Calculated properties

crystal  symmetry  theory  result
Ca2 Cu1 Ge3 Ir4  No. 115  r2SCAN meta-GGA  formation enthalpy -0.6 eV atom⁻¹
Al3 Be8 Tc1  No. 156  r2SCAN meta-GGA  Tc 4d electron count per atom (filled states) 6.3; barycentre of the filled part of the Tc 4d band referenced to the Fermi energy -2.60 eV; Al 3p electron count per atom (filled states) 1.7; barycentre of the filled part of the Al 3p band referenced to the Fermi energy -5.08 eV